DFT results

At the r2SCAN+rVV10 level, the neutral O vacancy (site 2 of 2) in rhombohedral Cr2PbK2O8 (R-3m) (26-atom cell) shows a M_tot per cell of 2 μB and a maximum atom-resolved spin moment of 1.250 μB.